Ag2SnSe3 (Imm2); r2SCAN with spin–orbit coupling (remark: The undoped crystal's own electrons and holes change the coefficient by 10 μV/K or more up to 10²⁰ per cm³ at 300 K, up to 10²⁰ at 600 K and up to 10²⁰ at 900 K, and the second set's often at heavier doping and lower temperature too. Those values, of which some even have their sign reversed, hang on the overlap, and on giving electrons and holes the same relaxation time. r2SCAN can close a real gap); undoped Seebeck coefficient at 300 K 1 uV/K; undoped Seebeck coefficient at 600 K -19 uV/K; undoped Seebeck coefficient at 900 K -35 uV/K